GeC3 (P-4m2) by r2SCAN meta-GGA => density 5.250 g/cm³, mean distance to the nearest neighbour 1.723 Å, mean distance from C to its 4 nearest neighbours 1.743 Å, mean distance from Ge to its 4 nearest neighbours 1.900 Å
A15 Nb3Al (Pm-3n) by DFT (PBEsol) => density 7.459 g/cm³, mean distance to the nearest neighbour 2.648 Å, lattice constant a 5.144 Å, mean distance from Al to its 12 nearest neighbours 2.876 Å [experiment: density 7.272 g/cm³ (X-ray), a = 5.184 Å (Cr3Si type)]